| compound | system | functional | remark | result |
|---|---|---|---|---|
| bare monoclinic ZrO₂(1̄11) substrate | ordered monolayer of the thiol C6H5F9S (R-SH → RS* + H*, R = 1H,1H,2H,2H-perfluorohexyl, H* on a surface anion), molecular coverage 3.38 nm⁻², 3 per periodic cell | BEEF-vdW on rev-vdW-DF2 geometries | not checked against measurements; protons moved, so the layer isn't quite the equation's product | per-molecule reaction energy ΔEr (from the uncoated surface and gaseous reactant, ΔEr < 0 favorable) -1.32 eV |
| bare Ni(111) surface | ordered monolayer of the sulfonic acid C4H10O3S (R-SO3H → RSO3* + ½ H2, R = butyl), molecular coverage 3.21 nm⁻², 1 per periodic cell | rev-vdW-DF2 | not checked against measurements | per-molecule reaction energy ΔEr (from the uncoated surface and gaseous reactant, ΔEr < 0 favorable) -1.39 eV; ΔE_rxn per unit area (vs uncoated surface + gas, negative if exothermic) -4.5 eV/nm²; work function of the bare surface 5.36 eV |
| clean AlN(101̄0) surface | ordered monolayer of the phosphonic acid C18H39O3P (R-PO(OH)2 → RPO3H* + H*, R = octadecyl, H* on a surface anion), molecular coverage 4.32 nm⁻², 2 per periodic cell | r2SCAN+rVV10 on rev-vdW-DF2 geometries | not checked against measurements; protons moved, so the layer isn't quite the equation's product; the molecules pull a cation off the surface, and may etch it | per-molecule reaction energy ΔEr (from the uncoated surface and gaseous reactant, ΔEr < 0 favorable) -7.51 eV |
| bare Ir(111) surface | ordered monolayer of the thiol C6H6S (R-SH → RS* + ½ H2, R = phenyl), molecular coverage 5.24 nm⁻², 2 per periodic cell | optB88-vdW on rev-vdW-DF2 geometries | not checked against measurements; a thicker slab probably binds a little more strongly | per-molecule reaction energy ΔEr (from the uncoated surface and gaseous reactant, ΔEr < 0 favorable) -1.60 eV |
| unpassivated (110) face of rutile-structured TiO₂ | ordered monolayer of the phosphonic acid C11H25O4P (R-PO(OH)2 → RPO3H* + H*, R = 11-hydroxyundecyl, H* on a surface anion), molecular coverage 3.49 nm⁻², 2 per periodic cell | optB88-vdW on rev-vdW-DF2 geometries | not checked against measurements; sensitive to the slab's thickness; protons moved, so the layer isn't quite the equation's product | per-molecule reaction energy ΔEr (from the uncoated surface and gaseous reactant, ΔEr < 0 favorable) -3.89 eV |
| clean NiAl(110) surface | ordered monolayer of the phosphonic acid C12H24F3O3P (R-PO(OH)2 → RPO3H* + ½ H2, R = 12,12,12-trifluorododecyl), molecular coverage 3.46 nm⁻², 2 per periodic cell | r2SCAN+rVV10 on rev-vdW-DF2 geometries | not checked against measurements | per-molecule reaction energy ΔEr (from the uncoated surface and gaseous reactant, ΔEr < 0 favorable) -3.27 eV; work function of the bare surface 4.87 eV |
| alpha-phase Al₂O₃ with a clean exposed (11̄02) plane | ordered monolayer of the phosphonic acid C6H7O3P (R-PO(OH)2 → RPO3H* + H*, R = phenyl, H* on a surface anion), molecular coverage 4.11 nm⁻², 2 per periodic cell | optB88-vdW on rev-vdW-DF2 geometries | not checked against measurements; protons moved, so the layer isn't quite the equation's product | per-molecule reaction energy ΔEr (from the uncoated surface and gaseous reactant, ΔEr < 0 favorable) -4.66 eV |
| clean RuAl(110) surface | ordered monolayer of the thiol C4H10S (R-SH → RS* + ½ H2, R = butyl), molecular coverage 5.32 nm⁻², 2 per periodic cell | optB88-vdW on rev-vdW-DF2 geometries | not checked against measurements; r2SCAN+rVV10's magnetism here may be an artefact | per-molecule reaction energy ΔEr (from the uncoated surface and gaseous reactant, ΔEr < 0 favorable) -2.32 eV |